- Al-site-doped AlP (F-43m) with 7.6×10²⁰ Cd atoms per cm³ (3.12% of that sublattice), neutral dopants in a periodic supercell, undoped r2SCAN lattice parameters, without SOC: TASK on r2SCAN geometries (remark: not checked against measurements) unfolded-band spectral weight at k_F 61 %, site-projected band weight on Cd (Fermi surface) 7.9 %, replaced-atom character of the undoped band at the Fermi surface 0.5 %
- P-site-doped GaP (F-43m) with 3.9×10²⁰ Ge atoms per cm³ (1.56% of that sublattice), neutral dopants in a periodic supercell, undoped r2SCAN lattice parameters, without SOC: TASK on r2SCAN geometries (remark: not checked against measurements) unfolded-band spectral weight at k_F 68 %, site-projected band weight on Ge (Fermi surface) 11 %, replaced-atom character of the undoped band at the Fermi surface 1.2 %